DFT results

At the DFT-PBE level, the (001) surface of TiPtSi [Pnma] (3.7 Å film) shows an average nearest-neighbor distance of 2.452 Å, a distance between the top and bottom atomic planes of the slab of 2.255 Å and a minimum distance between any two atoms of 2.361 Å.
According to DFT-PBE, the (112̄0) facet of anti-CdI2-type silver subfluoride (slab thickness = 7.6 Å) has an average nearest-neighbor distance of 2.457 Å, a distance between the top and bottom atomic planes of the slab of 6.224 Å and a minimum distance between any two atoms of 2.441 Å.
According to DFT-r2SCAN, the (010) facet of monoclinic ordered Hf₀.₅Zr₀.₂₅Ti₀.₂₅N [C2/m] (slab thickness = 6.3 Å) has an average nearest-neighbor distance of 2.073 Å, a distance between the top and bottom atomic planes of the slab of 4.963 Å and a minimum distance between any two atoms of 1.990 Å.
According to DFT-PBE, the (100) facet of tetragonal ordered Cd₀.₂Zn₀.₈Se [I4̄m2] (slab thickness = 4.1 Å) has an average nearest-neighbor distance of 2.422 Å, a distance between the top and bottom atomic planes of the slab of 2.599 Å and a minimum distance between any two atoms of 2.396 Å.
At the DFT (LDA) level, the (110) facet of cubic magnesium oxide [F4̄3m] (slab thickness = 11.2 Å) shows an average nearest-neighbor distance of 1.922 Å, a distance between the top and bottom atomic planes of the slab of 9.508 Å and a minimum distance between any two atoms of 1.859 Å.
According to DFT-PBEsol, the (100) facet of orthorhombic WTi [Cmmm] (slab thickness = 9.4 Å) has an average nearest-neighbor distance of 2.646 Å, a distance between the top and bottom atomic planes of the slab of 7.754 Å and a minimum distance between any two atoms of 2.580 Å.
According to DFT-PBE, the (010) facet of orthorhombic ordered Sn₀.₅Si₀.₅O₂ [Cmmm] (slab thickness = 6.5 Å) has an average nearest-neighbor distance of 1.863 Å, a distance between the top and bottom atomic planes of the slab of 5.852 Å and a minimum distance between any two atoms of 1.745 Å.
According to PBE+D3(BJ), a 2D sheet of rhombohedral GaSbSe₂Te [R3m] (2 monolayers) has an average nearest-neighbor distance of 2.731 Å, a separation of the outermost nuclei along the surface normal of 16.13 Å and a mean spacing of neighbouring layers of 9.374 Å.
At the PBE+D3(BJ) level, a sheet of HfSTe [P63mc] (3 layers) shows an average nearest-neighbor distance of 2.664 Å, a separation of the outermost nuclei along the surface normal of 16.42 Å and a mean spacing of neighbouring layers of 6.506 Å.
According to DFT-PBEsol, the (010) surface of GaAl3S6 [Cm] (5.4 Å film) has an average nearest-neighbor distance of 2.228 Å, a distance between the top and bottom atomic planes of the slab of 6.244 Å and a minimum distance between any two atoms of 2.176 Å.
According to DFT-PBEsol, the (112̄0) facet of hexagonal PdBi [P6₃/mmc] (slab thickness = 6.4 Å) has an average nearest-neighbor distance of 2.756 Å, a distance between the top and bottom atomic planes of the slab of 4.249 Å and a minimum distance between any two atoms of 2.720 Å.
At the DFT-r2SCAN level, the (001) facet of tetragonal tetrapalladium sulfide [P4̄2₁c] (slab thickness = 5.5 Å) shows an average nearest-neighbor distance of 2.270 Å, a distance between the top and bottom atomic planes of the slab of 4.927 Å and a minimum distance between any two atoms of 2.250 Å.
According to DFT-PBEsol, the (100) facet of tetragonal In₂BAlN₄ [I4̄] (slab thickness = 11.4 Å) has an average nearest-neighbor distance of 1.712 Å, a distance between the top and bottom atomic planes of the slab of 10.71 Å and a minimum distance between any two atoms of 1.354 Å.
According to DFT-PBEsol, the (100) surface of InBi [P4/nmm] (14.7 Å film) has an average nearest-neighbor distance of 3.088 Å, a distance between the top and bottom atomic planes of the slab of 12.17 Å and a minimum distance between any two atoms of 3.055 Å.
At the r²SCAN+rVV10 level, a 2D sheet of rhombohedral GeIn₂Te₄ [R3̄m] (1L) shows an average nearest-neighbor distance of 2.901 Å, a separation of the outermost nuclei along the surface normal of 10.36 Å and a cell parameter a of 4.229 Å.
At the DFT-PBE level, the (110) surface of CoCuAs4 [P-1] (8.7 Å film) shows an average nearest-neighbor distance of 2.341 Å, a distance between the top and bottom atomic planes of the slab of 6.763 Å and a minimum distance between any two atoms of 2.285 Å.
According to DFT-PBE, the (11-20) surface of ZnInAlO4 [R3m] (4.9 Å film) has an average nearest-neighbor distance of 1.904 Å, a distance between the top and bottom atomic planes of the slab of 3.545 Å and a minimum distance between any two atoms of 1.764 Å.
At the DFT-PBEsol level, a (110) film of MgRh (about 11 Å thick, with Au for the outermost Rh) shows an average nearest-neighbor distance of 2.654 Å, a separation of the outermost nuclei along the surface normal of 9.055 Å and a nearest-neighbour separation between a substitutional atom and the host film of 2.679 Å.
According to DFT-PBE, the (100) facet of tetragonal ordered Ga₀.₈Al₀.₂P [I4̄m2] (slab thickness = 7.8 Å) has an average nearest-neighbor distance of 2.355 Å, a distance between the top and bottom atomic planes of the slab of 6.312 Å and a minimum distance between any two atoms of 2.336 Å.
At the DFT-PBEsol level, the (112̄0) facet of trigonal Ge₃SSeTe [P3m1] (slab thickness = 4.0 Å) shows an average nearest-neighbor distance of 2.528 Å, a distance between the top and bottom atomic planes of the slab of 2.283 Å and a minimum distance between any two atoms of 2.423 Å.
At the DFT-PBEsol level, the (010) facet of orthorhombic NiFe₅ [Cmmm] (slab thickness = 7.8 Å) shows an average nearest-neighbor distance of 2.402 Å, a distance between the top and bottom atomic planes of the slab of 5.923 Å and a minimum distance between any two atoms of 2.374 Å.
At the DFT-PBEsol level, the (100) facet of tetragonal lanthanum tantalate [I4̄m2] (slab thickness = 8.0 Å) shows an average nearest-neighbor distance of 1.991 Å, a distance between the top and bottom atomic planes of the slab of 6.931 Å and a minimum distance between any two atoms of 1.816 Å.
At the DFT-r2SCAN level, the (010) surface of BeCd4Se2Te3 [Cm] (4.3 Å film) shows an average nearest-neighbor distance of 2.500 Å, a distance between the top and bottom atomic planes of the slab of 3.333 Å and a minimum distance between any two atoms of 2.154 Å.
According to DFT-PBEsol, the (112̄0) facet of hexagonal Cs₂GeCS [P6̄m2] (slab thickness = 7.1 Å) has an average nearest-neighbor distance of 2.766 Å, a distance between the top and bottom atomic planes of the slab of 8.464 Å and a minimum distance between any two atoms of 1.836 Å.